Simulation summary

According to rev-vdW-DF2//r2SCAN+rVV10, MoO2Cl2 adsorbed on a full inhibitor layer of CF3C2H4SH (bound by CF3C2H4SH → C3H4SF3* + ½ H2; 5.6 per nm²) on clean TiN (100) facet (1.78 nm² supercell) (remark: not checked against measurements; its electronic state is in doubt) has a molecular E$_{ads}$, negative for exothermic adsorption of -0.20 eV.
According to r2SCAN+rVV10, bis(cyclopentadienyl)cobalt adsorbed on a full inhibitor layer of (dimethylamino)trimethylsilane (bound by SiMe3(NMe2) → SiC5H14N* + ½ H2; 1.9 per nm²), less one molecule per cell, on clean (0001) facet of Ru (1.57 nm² supercell) (remark: not checked against measurements) has a molecular E$_{ads}$, negative for exothermic adsorption of -1.65 eV.
According to ωB97M-V//r2SCAN+rVV10, bis(ethylcyclopentadienyl)ruthenium adsorbed on β-Si3N4(0001) with 6.0 Cl and 6.0 NH per nm² (1.50 nm² cell) (remark: not checked against measurements) has a molecular E$_{ads}$, negative for exothermic adsorption of -0.67 eV.
At the r2SCAN+rVV10 level, MoCl5 adsorbed on a full inhibitor layer of octylphosphonic acid (bound by OctPO3H2 → OctPO3H2*; 4.5 per nm²), less one molecule per cell, on a-Al$_{2}$O$_{3}$ with a surface OH coverage of 7.2 per nm² (1.11 nm² supercell) (remark: not checked against measurements; one patch of a glass that a learned potential made; the reference layer relaxed to a lower form; the slab has a lower form) shows a molecular E$_{ads}$, negative for exothermic adsorption of -1.06 eV.
At the rev-vdW-DF2//r2SCAN+rVV10 level, H2 adsorbed on a full inhibitor layer of (dimethylamino)dimethyl(octyl)silane (bound by SiMe2(nOct)(NMe2) + H* → SiC10H23* + C2H7N; 0.7 per nm²) on methylated amorphous SiO2 (a model of SiOCH), with 2.8 Si-CH3 and 1.4 OH per nm² (1.45 nm² cell) (remark: r2SCAN+rVV10 missed its lab check on layers' densities and losses; one patch of a glass that a learned potential made; the slab may have a lower form) shows a molecular E$_{ads}$, negative for exothermic adsorption of -0.09 eV.
At the optB88-vdW//r2SCAN+rVV10 level, tetrakis(dimethylamido)hafnium adsorbed on a full inhibitor layer of (3-aminopropyl)triethoxysilane (bound by APTES → SiC7H18NO2* + C2H5O*; 1.3 per nm²), less one molecule per cell, on clean (110) facet of W (1.48 nm² supercell) (remark: not checked against measurements; the inhibitors move aside, over an unknown barrier) shows a molecular E$_{ads}$, negative for exothermic adsorption of -2.18 eV.
At the optB88-vdW//r2SCAN+rVV10 level, H2 adsorbed on a full inhibitor layer of ethanol (bound by EtOH + OH* → C2H5O* + H2O; 3.4 per nm²) on amorphous WO3 with 4.1 OH per nm² (a model of tungsten's native oxide) (1.46 nm² cell) (remark: r2SCAN+rVV10 missed its lab check on layers' densities and losses; one patch of a glass that a learned potential made) shows a molecular E$_{ads}$, negative for exothermic adsorption of -0.14 eV.
According to r2SCAN+rVV10, tetrakis(ethylmethylamido)hafnium adsorbed on clean (0001) facet of Co (1.47 nm² supercell) has a molecular E$_{ads}$, negative for exothermic adsorption of -2.61 eV.
At the HSE06-D3(BJ)//r2SCAN+rVV10 level, bis(cyclopentadienyl)ruthenium adsorbed on bare noncrystalline HfO$_{2}$ (1.19 nm² supercell) (remark: not checked against measurements; one patch of a glass that a learned potential made) shows a molecular E$_{ads}$, negative for exothermic adsorption of -1.29 eV.
At the r2SCAN+rVV10 level, bis(acetylacetonato)dicarbonylruthenium adsorbed on bare Mo(110) (1.54 nm² cell) (remark: the adsorbed molecule has a nearly broken bond) shows a molecular E$_{ads}$, negative for exothermic adsorption of -5.57 eV.
At the HSE06-D3(BJ)//r2SCAN+rVV10 level, H2 adsorbed on amorphous MoO3 with 4.1 OH per nm² (a model of molybdenum's native oxide), carrying the product of O-H* + Ru(acac)3 → O-Ru(acac)2* + Hacac (1.46 nm² supercell) (remark: not checked against measurements; one patch of a glass that a learned potential made; the precursor's own reaction is doubtful) shows a molecular E$_{ads}$, negative for exothermic adsorption of -0.10 eV.
According to r2SCAN+rVV10, tricarbonyl(trimethylenemethane)ruthenium adsorbed on a full inhibitor layer of (dimethylamino)trimethylsilane (bound by SiMe3(NMe2) + H* → SiC3H9* + C2H7N; 3.4 per nm²), less one molecule per cell, on Si(100)-(2×1), with one OH and one H on each dimer, and every OH on the same side of the row (1.18 nm² cell) (remark: not checked against measurements) has a molecular E$_{ads}$, negative for exothermic adsorption of -0.75 eV.
At the HSE06-D3(BJ)//r2SCAN+rVV10 level, H2 adsorbed on hydroxylated monoclinic ZrO2(-111), with 4.5 bridging OH per nm², carrying the product of Ru(chd)(CO)3 → Ru(chd)(CO)2* + CO (1.33 nm² cell) (remark: not checked against measurements) shows a molecular E$_{ads}$, negative for exothermic adsorption of -0.15 eV.
At the rev-vdW-DF2//r2SCAN+rVV10 level, (ethylcyclopentadienyl)(pyrrolyl)ruthenium adsorbed on bare cubic TaN(100), distorted (1.54 nm² cell) (remark: not checked against measurements; a structure isn't fully relaxed; its electronic state is in doubt; the adsorbed molecule has a nearly broken bond; the ideal slab's distortion is peculiar to this cell) shows a molecular E$_{ads}$, negative for exothermic adsorption of -2.93 eV.
At the optB88-vdW//r2SCAN+rVV10 level, MoCl5 adsorbed on a full inhibitor layer of 3-hexyne (bound by hexyne → C6H10*; 0.6 per nm²) on disordered RuO$_{2}$ layer on Ru(0001), with 3.8 OH per nm² (a model of ruthenium's native oxide) (1.57 nm² supercell) (remark: not checked against measurements; its electronic state is in doubt; one patch of a glass that a learned potential made) shows a molecular E$_{ads}$, negative for exothermic adsorption of -1.95 eV.
At the optB88-vdW//r2SCAN+rVV10 level, triethylaluminium adsorbed on a full inhibitor layer of aniline (bound by aniline → C6H6N* + ½ H2; 5.4 per nm²), less one molecule per cell, on clean (111) facet of Cu (1.48 nm² supercell) (remark: not checked against measurements) shows a molecular E$_{ads}$, negative for exothermic adsorption of -0.89 eV.
According to rev-vdW-DF2//r2SCAN+rVV10, H2 adsorbed on a full inhibitor layer of acetylacetone (enol) (bound by Hacac → C5H7O2* + ½ H2; 2.4 per nm²) on clean (111) facet of Pt (1.67 nm² supercell) (remark: r2SCAN+rVV10 missed its lab check on layers' densities and losses) has a molecular E$_{ads}$, negative for exothermic adsorption of -0.07 eV.
At the r2SCAN+rVV10 level, tetrakis(dimethylamido)hafnium adsorbed on a full inhibitor layer of (dimethylamino)trimethylsilane (bound by SiMe3(NMe2) → SiC5H14N* + ½ H2; 2.0 per nm²) on clean (111) facet of Rh (0.99 nm² supercell) (remark: not checked against measurements; r2SCAN+rVV10's magnetism here may be an artefact) shows a molecular E$_{ads}$, negative for exothermic adsorption of -1.02 eV.